We ran r2SCAN on tetragonal NdNaO2 [I41/amd] and found that its V/N is 15 A^3/atom.
We ran optB86b-vdW on orthorhombic Al2Te2S [Pmmn] and found that its V/N is 29 A^3/atom.
When rhombohedral BiGeTe3 [R-3] is calculated with r2SCAN, the V/N is 36 A^3/atom.
We ran r2SCAN on monoclinic Fe2Sc2C3 [C2/m] and found that its V/N is 11 A^3/atom.
When monoclinic GeAs2Se4 [Cm] is calculated with rev-vdW-DF2, the V/N is 23 A^3/atom.
We ran r2SCAN+rVV10 on monoclinic NdTl3S3 [P21/m] and found that its V/N is 30 A^3/atom.
When orthorhombic Cd4Se3S [Pmm2] is calculated with r2SCAN+rVV10, the V/N is 28 A^3/atom.
When hexagonal Sc5Ge3 [P63/mcm] (without spin polarization) is calculated with r2SCAN, the V/N is 20 A^3/atom.